First-principles data

Compound, Space group, System, Method, Remark, Result, measured
LiNiCr(PO₄)₂, "Pmma, #51", -, r2SCAN+U, -, enthalpy of formation -2.33 eV/atom, -
CsSrSbO3, P213, temperature: 300, DFT (r2SCAN), -, "largest principal value of the r2SCAN BTE lattice thermal conductivity tensor at 300 K 0.50 W m⁻¹ K⁻¹; Tr(κ_L)/3 of the isotopically pure material at 300 K (BTE, r2SCAN functional) 0.50 W m⁻¹ K⁻¹; r2SCAN BTE 4ph share of heat-carrying phonon scattering at T = 300 K 16.4 %; MFP below which phonons contribute 50% of κ_lat at 300 K (r²SCAN, BTE) 6.9 nm; BTE-calculated LTC along the a axis at 300 K using r2SCAN 0.50 W m⁻¹ K⁻¹; lattice thermal conductivity along the b axis at 300 K (BTE, r2SCAN) 0.50 W m⁻¹ K⁻¹", -
sodium lithium lutetium oxide (Na₃Li₃Lu₄O₉), "P2/m, #10", -, hybrid DFT (HSE06), -, ε(0) 13.2, -
MgHgSi₂As₄, "I4̄, #82", -, perturbation theory (r2SCAN), -, high-frequency dielectric constant ε_∞ used in the AMSET calculation 11.5, -
palladium disulfide, "R3̄m, #166", -, "G0W0 from r2SCAN, with spin-orbit coupling where it matters, at 300 K", -, electron DOS effective mass (G0W0) 2.25 m0, -
zinc beryllium telluride (ZnBe₂Te₃), "Imm2, #44", temperature: 300, Boltzmann equation in r2SCAN, -, "κ_l,avg (300 K, phonon BTE, r2SCAN) 20.64 W m⁻¹ K⁻¹; smallest principal value of the lattice thermal conductivity tensor at 300 K calculated with the r²SCAN functional 18.2 W m⁻¹ K⁻¹; highest-to-lowest directional ratio of lattice thermal conductivity κ_l at 300 K obtained by solving the BTE with r2SCAN force constants 1.32; mean relative phonon linewidth at 300 K (BTE, r2SCAN) 0.58 %; wave-like tunneling fraction of the lattice thermal conductivity at 300 K from the Boltzmann transport equation with r2SCAN 0.33 %", -
Al₄GeP₄S, "P3m1, #156", -, HSE06+D3, -, net magnetic moment μ 0.00 μB/atom, -
nickel oxide, "Fm3̄m, #225", temperature: 300, Boltzmann equation in r2SCAN+U, without scattering by spins, average lattice thermal conductivity at 300 K (r2SCAN+U) 41.9 W m⁻¹ K⁻¹; r2SCAN+U BTE phonon thermal conductivity κ_ph in the direction of poorest heat conduction at 300 K 41.89 W m⁻¹ K⁻¹; ratio of maximum to minimum directional lattice thermal conductivity at 300 K from the Boltzmann transport equation with r2SCAN+U 1.00, thermal conductivity 0.4 W/(cm K) (273 K)
indium gallium oxide (InGa₃O₆), "Cm, #8", "temperature: 300, carriers: electrons, doping: 19", r2SCAN's bands with HSE06's correction to the gap (with spin-orbit coupling), -, calculated band gap in the presence of spin-orbit coupling 3.72 eV, (In0.25Ga0.75)2O3 (alloy): band gap 4.55 eV (film)
Ag₃Sn₂Si₃P₆(110) surface, "I4̄3m, #217", -, r2SCAN+rVV10, -, ionization energy 5.20 eV, -
BiAl₂SbP₂TeS₈, "P1, #1", -, r2SCAN+rVV10, -, enthalpy of formation -0.47 eV/atom, -
Ti2GeN, P63/mmc, -, DFT (r2SCAN), -, ρ 5.94 g cm⁻³; energy relative to competing phases 23 meV/atom; cohesive energy of the solid 5.80 eV/atom; DOS at E_F 0.50 per eV per atom, -
Sc₃As₂Te, "P3̄m1, #164", -, DFT-PBEsol, -, enthalpy of formation -1.40 eV/atom, -
lead bismuth telluride (PbBi₂Te₄), "R3̄m, #166", "temperature: 600, bands: hse06, carriers: holes, doping: 19", "AMSET without the carriers' screening of phonons (r2SCAN's bands fitted to HSE06's, with spin-orbit coupling)", -, "relative contribution of polar optical phonons to hole scattering in the pure crystal at 600 K 82 %; intrinsic hole–polar-phonon scattering rate at 600 K 121.8 per ps; p-type Seebeck coefficient S (10¹⁹ cm⁻³, 600 K, AMSET) 284 μV/K", -
titanium tantalum nitride (Ti₂TaN₃), "P6₃/mmc, #194", -, DFT (r2SCAN), -, ρ 8.95 g cm⁻³; energy relative to competing phases 17 meV/atom; cohesive energy of the solid 7.01 eV/atom; DOS at E_F 0.32 per eV per atom, -
Sc₂SbO₂(001) surface, "I4/mmm, #139", -, DFT (r2SCAN), -, surface formation energy 0.92 J m⁻², -